Sc3InSe3S3 (space group R3) by MACE-MPA-0 (machine-learned potential) → ΔHf -1.44 eV/atom
WRu3 (space group Imm2), -1.5% strain applied along the [001] axis by PET-OMAD-S (machine-learned potential) → E_strain 3.608 meV atom⁻¹, longitudinal stress in uniaxial tension (+) or compression (−) -5.481 GPa
Nb2Re2Se5Te3 (space group P3m1), in the unit cell of Pt2Re2Se5Te3 by GAM → magnetization M 0.07 μB/atom
C3Br3N3 (space group C2/c), in the unit cell of C3Cl3N3 by rVV10 (remark: doubtful) → directionally averaged hole effective mass (harmonic mean) 1.478 m_e
PdIn5 (space group P4/mmm), +1.5% uniaxial strain along [110], other dimensions held by LDA → density of states within about 0.2 eV of the Fermi energy 0.368 states/eV per atom, E_strain 1.275 meV atom⁻¹, longitudinal stress in uniaxial tension (+) or compression (−) 1.160 GPa
CaMg6Lu (space group P-6m2) by BEEF-vdW (remark: without LO-TO splitting) → highest optical phonon frequency at Γ 235 cm-1
Sc6RuSe2 (space group P-62m) by PBEsol+DMFT → largest screened d-shell local moment in the paramagnetic phase 0.074 μB, max. instantaneous d moment 1.478 μB, effective mass enhancement 1.013
Mn2Fe2Ni3 (space group Imm2) by MACE-MPA-0 (machine-learned potential) → volume per atom 11.2 Å³/atom